DFT results

Calculations on hcp Ru(10-11) with an O coverage of 16.2 atoms/nm², randomly deposited and annealed (mean of 2 samples, cut with its top layer 0.34 Å above the next, 105 Å² surface cell) with r²SCAN + Boltzmann transport (remark: this method missed its lab check) yield a diffuseness 1 - p of electron scattering (share of drift momentum lost, 0 if specular) of 0.865, an added resistivity times thickness per surface of a thick film (averaged over current directions) of 7.80 μΩ cm nm, an added resistivity times thickness per surface of a thick film (current along [1-210]) of 7.18 μΩ cm nm and an added resistivity times thickness per surface of a thick film (current along [10-1-2]) of 8.42 μΩ cm nm.
With LAK + Boltzmann transport, we obtain for bcc Mo(100) roughened by 0.25 monolayer of its own atoms on random lattice sites (average of 2 samples, 159 Å² surface supercell) (remark: the same calculation in r2SCAN missed its lab check; the bare face reconstructs in this cell) a diffuseness 1 - p of electron scattering (share of drift momentum lost, 0 if specular) of 0.801 and an added resistivity times thickness per surface of a thick film of 10.78 μΩ cm nm.
With LAK + Boltzmann transport, we obtain for flat, adsorbate-free fcc Ir(100) surface (1×1 surface unit cell) (remark: the same calculation in r2SCAN missed its lab check) a diffuseness 1 - p of electron scattering (share of drift momentum lost, 0 if specular) of 0.275, an added resistivity times thickness per surface of a thick film of 2.07 μΩ cm nm, a diffuseness 1 - p of electron scattering (share of drift momentum lost, 0 if specular) (before relaxation) of 0.284 and an added resistivity times thickness per surface of a thick film (if it were fully diffuse) of 7.51 μΩ cm nm.
With r²SCAN + Boltzmann transport, we obtain for fcc-Cu(110) + 1 Cl adatom/cell (slab supercell with a 108 Å² surface area per side) (remark: this method missed its lab check) a diffuseness 1 - p of electron scattering (share of drift momentum lost, 0 if specular) of 0.190, an added resistivity times thickness per surface of a thick film (averaged over current directions) of 2.50 μΩ cm nm, an added resistivity times thickness per surface of a thick film (current along [1-10]) of 1.71 μΩ cm nm, an added resistivity times thickness per surface of a thick film (current along [001]) of 3.28 μΩ cm nm, a diffuse-scattering cross-section per defect of 8.7 Å² and a rise in resistivity times thickness over the clean surface's, scaled to one defect per nm² of 1.14 μΩ cm nm.